Simulation summary

When Rh on Ti's site in rhombohedral BaTiO3 [R3m] is calculated with DD-RSH-CAM (remark: a charge may not be stable), the zero-phonon line energy E_ZPL for capture of an electron by the defect with charge 0 is 3.41 eV, the reorganization energy for electron capture by the q = 0 defect is 1.08 eV, the average vibrational quantum for electron capture by a centre of charge 0 is 74 meV, the Huang–Rhys factor S (lower bound, electron capture, q = 0) is 14.6, the classical ΔE_b for nonradiative electron capture at charge 0 is 1.24 eV and the free-to-bound emission peak (radiative electron capture, initial q = 0) is 2.32 eV.
We ran HISS on interstitial O in amorphous InGaZnO4 of low density (5.53 g/cm³) (at a site where it rests at charge 0 as a peroxide ion, with O bonded to Zn at 1.89 Å, In at 2.10 Å, and O bonded to Ga at 1.88 Å, Zn at 2.13 Å) (remark: a learned potential made the glass; not checked against measurements, and a related check on crystals missed; a single hole may be bound too weakly; one site in one model) and found that its (0/-1) CTL below the CBM is 0.96 eV, its (-1/-2) CTL below the CBM is 1.89 eV and its (-1/-2) CTL above the VBM is 1.41 eV.
When the reaction Zn-O + H2 → Zn-H + H-O of one molecule with one Zn-O bond in Zn₂SiO₄ (amorphous) (at one 3.36 Å bond picked for a low transition state, with the attacked Zn bonded to 3 O, and the leaving O to 1 Si and 2 Zn at angles of 65°, 113° and 139° to the bond, at the transition state) is calculated with r2SCAN+rVV10 (remark: a learned potential made the glass; other bonds change too; reducing the cations instead may be far more favourable; the attacked bond doesn't fully break; a higher saddle may lie on the way), the atoms-in-molecules (AIM) charge on the Zn undergoing attack is 1.25 e, the partial charge (Bader) on the leaving O is -1.41 e, the Bader effective charge of the attacking H atom from the molecule is -0.34 e and the transferred-H Bader charge is 0.41 e.
When the ligand transfer F* + SnCl2 → Cl* + SnFCl, which hands Cl to a top Zn atom (originally bonded to 4 F and 1 O) on fluorinated wurtzite ZnO(101̄0) with 11.9 F/nm² (1.34 nm² cell) is calculated with r2SCAN+rVV10 (remark: this method missed its lab check on barriers; a higher saddle may lie on the way; a lower path may exist; a more strongly bound state lies off this path; no saddle was found; the surface is metastable, as it has a lower form), the highest overall barrier between any state and a later state, with the desorption step counted is 1.60 eV.
When the etch step (*N)2(*NH)SiF + HF(g) + NH3(g) → (*N)(*NH)SiF2 + *NH + NH3(g) (HF breaking the Si-N back bond (to *N), with NH3 as the proton's relay) on a-Si₃N₄ (4.3 F nm⁻², 4.3 NH nm⁻²) (at the Si that starts bonded to F at 1.59, N at 1.69, N at 1.80 and N at 1.84 Å, whose 1.84 Å bond breaks, 1.16 nm² cell) is calculated with r2SCAN+rVV10 (remark: one patch of a glass that a learned potential made; one site of one small amorphous model; the surface is metastable, as it has a lower form), the position of the slab's highest filled level prior to reaction, with the vacuum level set to zero is -6.24 eV and the vacuum-referenced lowest unoccupied eigenvalue of the slab prior to the step is -2.20 eV.
We ran rev-vdW-DF2 on the reaction Si2H6* → SiH3SiH2* + H* on Ni-terminated δ-Ni2Si(100) (axes b < a < c) precovered with 5.7 Cl per nm² (1.05 nm² cell) (remark: not checked against measurements; the layer rearranges into a higher form than its reference, and a lower one may exist; it may split as it lands; an adsorbate has partly split) and found that its reaction energy for separately adsorbed reactants and products is -0.53 eV.
We ran PBE0-D3(BJ)/SMD//B3LYP-D4 on cleavage of the Ge-Ge linkage in Ge(OGeH₃)₃-GeH₃, a cluster model of Ge beneath its native oxide, by aqueous HF₂⁻ (3 further explicit waters, etchant at 1 mol/L, associative path) (remark: this method missed its lab check; the change with temperature is unreliable; rough, as its top isn't a saddle; ωB97M-V's barriers for Ge and SiGe are far above those from measured etch rates) and found that its log10 of the Eyring rate constant per bond (s⁻¹) at 80 °C and 1 M etchant is -10.4.
We ran r2SCAN on Zn interstitial at the Al-core 30° Shockley partial dislocation in AlP [F4̄3m] (Burgers vector 1/6⟨112⟩, line along ⟨110⟩, glide plane (111), core structure: glide set, with its core atoms paired along the line, one defect per 15.5 Å of line) (remark: this method missed its lab check in Si; includes the potential of a charged line, which depends on the cell) and found that its defect–dislocation binding energy at E_F = E_V + 1.04 eV, positive for attraction is 1.16 eV and its defect–dislocation binding energy at E_F = E_V + 1.85 eV, positive for attraction is 1.16 eV.